Calculated properties

We ran DFT (PBEsol) on K3ScH4F2 (P-1) and found that its mean electron effective mass is 1.32 m_e. When a 2D sheet of InSbS (C2/m) (1-layer) is calculated with DFT-LDA, the mean electron effective mass is 0.22 m_e. When ordered GeHf₀.₅Ti₀.₅O₃ (R3m) is calculated with TM (remark: doubtful), the mean electron effective mass is 1.52 m_e. When CsLiSeO4 (F-43m) is calculated with r2SCAN+D3(BJ)-ATM, the mean electron effective mass is 0.63 m_e. We ran rev-vdW-DF2 on a 2D sheet of ZrSHCl (R3m) (1-layer) and found that its mean electron effective mass is 1.95 m_e. When TlAlPo₂ (I4/mcm) is calculated with r2SCAN meta-GGA, the mean electron effective mass is 0.32 m_e. We ran MS1 on Ba₃As₂O₂Se₆ (P-3m1) and found that its mean electron effective mass is 0.34 m_e. When Cs₂Pt₂NiSe₄ (Fmmm) is calculated with HLE16, the mean electron effective mass is 2.39 m_e. When Sr₂MgSb₂ (Cmc2₁) is calculated with HISS, the mean electron effective mass is 0.30 m_e. When Hf2Ni2GaBi (I-42d) is calculated with DFT (PBEsol), the mean electron effective mass is 0.51 m_e. We ran DFT-LDA on ordered Sn₁.₅Si₀.₅S₃ (R3) and found that its mean electron effective mass is 0.31 m_e. When InAl₂P₂Sb (Imm2) is calculated with r2SCAN+D3(BJ)-ATM, the mean electron effective mass is 0.19 m_e. When MgCd2CuO4 (Cmmm) is calculated with r2SCAN meta-GGA, the mean electron effective mass is 2.62 m_e. When Cs₂MnBr₆ (Fm-3m) is calculated with r2SCAN meta-GGA, the mean electron effective mass is 0.71 m_e. When Na₂AlScTe₄ (P2/m) is calculated with HSE06 hybrid DFT, the mean electron effective mass is 0.32 m_e. When Rb2InBiI6 (Fm-3m) is calculated with DFT (PBEsol), the mean electron effective mass is 0.10 m_e.